First-principles data

LiNaO in P4/nmm
functional: G0W0@r²SCAN
offset of the lowest direct bandgap above the fundamental bandgap in one-shot GW before excitonic corrections: 0.00 eV

scheelite-type SrMoO4 in I41/a
functional: G0W0@r²SCAN
offset of the lowest direct bandgap above the fundamental bandgap in one-shot GW before excitonic corrections: 0.00 eV

hexagonal perovskite Nb₄Ba₅O₁₅
functional: G0W0@r²SCAN
offset of the lowest direct bandgap above the fundamental bandgap in one-shot GW before excitonic corrections: 0.00 eV

Ga₂BeS₄ in I-4
functional: G0W0@r²SCAN
offset of the lowest direct bandgap above the fundamental bandgap in one-shot GW before excitonic corrections: 0.00 eV